Formula	Space group	System	Theory	Remark	Result
V3C4	Immm	keeping the V3B4 lattice	MS-PBEl	-	DOS near E_F (about ±0.2 eV) 0.468 states/eV per atom
HfPd3Zn2	P4/mmm	keeping the NbPd3Zn2 lattice	DFT-HSE06	-	computed bandgap 0.00 eV
WMoPt4	P4/mmm	+1.6% uniaxial strain along [001]	optB88-vdW	-	V/N 15.7 Å3/atom
MgAu2SiSSe3	Cm	-	DFT-HSE06	-	computed direct band gap 1.465 eV
WRu3Si4	R3	-	optB88-vdW	-	heat of formation -0.36 eV atom⁻¹
GaAsO3	R3m	-	DFT-r2SCAN	-	crystal density 5.136 g/cm³; average nearest-neighbour interatomic distance 1.828 Å; cell length a 5.452 Å; unit-cell parameter c 7.258 Å; ⟨d_NN⟩ (Ga site, 6-fold coordination) 2.028 Å
NbMn4Mg	F-43m	-	MACE-MPA-0 (machine-learned potential)	-	G_VRH 58.29 GPa; Young's modulus (Voigt–Reuss–Hill average) 154.4 GPa; elastic constant C11 212.4 GPa; elastic constant C12 113.3 GPa; elastic constant C44 64.97 GPa; Voigt-Reuss-Hill Poisson ratio ν_VRH 0.324
ZnInGaSe2STe	P1	-	SOGGA	-	m_e* 0.14 m_0
NiAu3	P4/mmm	-	vdW-DF-C09	-	DOS near E_F (about ±0.2 eV) 0.540 states/eV per atom
HfMoC2	P6_3/mmc	-	DFT-r2SCAN	-	heat of formation -0.69 eV atom⁻¹
Mg2Cd3SeTe4	R3m	under biaxial strain of +2.4% in the (10-10) plane, other dimensions fixed	DD-r2SCANH	-	computed bandgap 1.57 eV
HfSn2Se6	C2/m	-	r2SCAN+D3(BJ)	without LO-TO splitting	highest phonon wavenumber at q = 0 (without LO–TO splitting) 243 cm⁻¹